formula & symmetry & method & remark & ΔE_mix vs. Fm-3m Ir2ZnGa and Fm-3m Ir2ZnAl [meV per atom] \\
\hline
Ir6Zn3Al2Ga & Immm & optB88-vdW & doubtful: it includes the strain energy of another functional's geometry & -1.511 \\